Simulation summary

formula & system & method & net spin on the atom (in its Voronoi cell) [electrons] \\
\hline
beta-Si$_3$N$_4$ & C–O complex (C$_\text{N}$–O$_\text{i}$), charge 0, spin 1/2, on the N site with 3 Si at a mean 1.74 Å, about Cs symmetry, nucleus: Si with 3 N at 1.71 to 1.74 Å and 1 C at 1.85 Å, 2.4 Å from the atom with the most spin & r2SCAN on HSE06 geometries & 0.003 \\